1. wurtzite MgTe (space group P63mc), (11-20) surface, 11.5 Å film: r2SCAN+D4 ionization potential 6.1 eV
2. orthorhombic PtIrGe2 (space group Pmc2_1, orthorhombic), (010) facet, 12.6 Å film: PBE work function 4.7 eV
3. orthorhombic LaSO (space group Cmce, orthorhombic), (110) facet, 8.2 Å film: PBE electron affinity 1.8 eV
4. monoclinic ordered Sc0.6In0.4N (space group C2/m, monoclinic): PET-MAD-S 1.6 (machine-learned potential) (remark: without LO-TO splitting) highest zone-center phonon 615 cm-1
5. Zr3TiN2 (space group Amm2), neutral N interstitial, 24-atom cell: RPBE density of states within about 0.4 eV of the Fermi level 0.505 states/eV per atom
6. orthorhombic ordered Hf0.5Zr0.5O2 (space group Cmmm, orthorhombic): MACE-MPA-0 (machine-learned potential) volume 13 Å³/atom
7. cubic Laves phase Al2La: PBE density of states within about 0.4 eV of the Fermi level 0.594 states/eV per atom
8. orthorhombic Co2Mn2N (space group Cmmm, orthorhombic): r2SCAN density of states within about 0.4 eV of the Fermi level 0.568 states/eV per atom, spin polarisation near the Fermi level -10.55 %, largest spin moment on one atom 2.514 μB
9. B1 NaF: LDA formation energy -2.9 eV/atom [lab value: formation enthalpy -571 kJ/mol (298 K)]
10. tetragonal BiZnCaF (space group P4/nmm, tetragonal), (100) facet, 6.3 Å film: PET-MAD-S 1.6 (machine-learned potential) surface energy 0.5 J/m2
11. wurtzite AlAs, (11-20) facet, 12.0 Å film: PET-MAD-S 1.6 (machine-learned potential) surface energy 0.8 J/m2
12. monoclinic ordered In0.75Ga0.25Se0.75S0.25 (space group Pm, monoclinic): PBE+D3 computed smallest direct gap 0.557 eV